Calculated properties

| Compound | Symmetry | Method | Remark | Result |
|---|---|---|---|---|
| Cu3Si2 | R-3m | r2SCAN | - | ε″ (interband, 0.5 eV) 113; ε″ (interband, 0.75 eV) 93; ε″ (interband, 1 eV) 61; ε″ (interband, 1.25 eV) 54; ε″ (interband, 1.5 eV) 29; ε″ (interband, 2 eV) 23 |
| YCoAl<sub>5</sub> | P4/mmm | r2SCAN | - | formation energy from the elements -0.45 eV per atom |
| Cs3Li2UCl9 | P-3m1 | r2SCAN+U | - | magnetization M 0.13 Bohr magnetons per atom |
| CrNi<sub>14</sub>Ir | Amm2 | r2SCAN | - | magnitude of the Cr spin magnetic moment with spin-orbit coupling 2.39 μB; magnitude of the Ir spin magnetic moment with spin-orbit coupling 0.21 μB; net spin moment μ<sub>S</sub> from a spin-orbit calculation 12.62 μB per formula unit |
| Sr<sub>3</sub>Gd<sub>4</sub>O<sub>9</sub> | R3 | r2SCAN | - | bulk elastic modulus 113 GPa |
| LaCuZn | P-62m | r2SCAN | - | unsigned quadrupole coupling constant (QCC) of Zn 3.27 MHz; highest Zn NQR frequency 0.970 MHz |
| La<sub>4</sub>SbS<sub>3</sub> | Pmmm | r2SCAN+rVV10 | - | shortest La–S bond length 2.91 Å; shortest La–Sb bond length 3.04 Å |
| AgZnVO<sub>4</sub> | I-4 | r2SCAN | - | C<sub>16</sub> -0.9 GPa |
| Rb<sub>2</sub>NaBr<sub>3</sub> | C2/c | r2SCAN+rVV10 | - | average QTAIM atomic volume of Rb 28.7 Å3; average QTAIM atomic volume of Na 10.9 Å3; average QTAIM atomic volume of Br 47.5 Å3 |
| MoPt2-type VNi<sub>2</sub> | - | r2SCAN | - | average partial charge on vanadium by Bader partitioning 0.99 e; average partial charge on nickel by Bader partitioning -0.49 e |
| Rb3UPu2Te6 | C2/m | r2SCAN+rVV10 | - | formation energy from the elements -1.39 eV per atom |
| CsBiSeS | R3m | r2SCAN shifted to the HSE06 gap+SOC | - | refractive index at 589 nm (E ⊥ c) 4.01; refractive index at 589 nm for light polarized along c 3.28 |
| RbKPdCl<sub>4</sub> | Pmmm | r2SCAN | - | band gap E<sub>g</sub> neglecting spin-orbit coupling (r2SCAN) 1.76 eV |
| Hf<sub>4</sub>NiGa | I422 | r2SCAN | - | abs. cross section per particle volume (small sphere in water, 400–700 nm) 18 μm²/μm³; abs. cross section per particle volume (small sphere in water, 700–1350 nm) 4.5 μm²/μm³ |
| Sr2Ag3 | Cmcm | r2SCAN | metallic, and in good metals electrons carry most of the heat | B/G ratio 2.40; longitudinal speed of sound 3.09 km/s; S-wave velocity V<sub>S</sub> 1.60 km/s; Debye-averaged speed of sound 1.79 km/s; characteristic Debye temperature Θ 174 K; minimal lattice thermal conductivity (k<sub>min</sub>) 0.37 W/mK |
| BaIrIn | P2<sub>1</sub>/c | r2SCAN | - | number of 5p electrons per barium atom in filled states 5.9; normalized first moment of the occupied Ba 5p projected density of states about E<sub>F</sub> -13.69 eV; number of 5d electrons per iridium atom in filled states 8.3; normalized first moment of the occupied Ir 5d projected density of states about E<sub>F</sub> -2.12 eV; number of 5s electrons per indium atom in filled states 1.5; normalized first moment of the occupied In 5s projected density of states about E<sub>F</sub> -5.61 eV |